First-principles data

Crystal  Space group  Case  Functional  Result
SnGeSi5C  I-4  -  HSE06 hybrid DFT  volume 18.5 Å³ per atom
Fe5Pt4Ni(110)  Pmmm  4.3-Å-thick slab  HSE06 hybrid DFT  theoretical band gap 0.00 eV
Sr2GeO4  P21/m  -  HSE06 hybrid DFT  theoretical band gap 5.36 eV
CaFeTeO6  P312  neutral point defect O(i), 27-site supercell, all Δμ = 0 relative to the elemental phases  r2SCAN meta-GGA  defect formation energy 3.13 eV